According to r²SCAN, In3AlSbP3 (Pm) has a CBM effective mass of 0.12 m_0.